Computed values

rev-vdW-DF2 run on elementary step HCOOH* → HCOO* + H* on Cl-covered Mo(321) with 7.2 preadsorbed Cl atoms per nm², periodic surface cell of 1.11 square nanometres (remark: this method missed its lab check on clean surfaces' barriers) finished: reverse activation barrier from the separately adsorbed products = 1.17 eV, transition-state energy relative to that on the clean surface, both referenced to the gas phase = 0.47 eV